Within rev-vdW-DF2, CH$_2$CHCCH adspecies on the Al termination of Ni$_2$Al$_3$(10$\bar{1}$1) is found to have a shortest bond from adsorbate C to surface Al of 2.01 Å, a longest C-H bond length within the adsorbate of 1.11 Å and a longest C-C bond length within the adsorbate of 1.50 Å.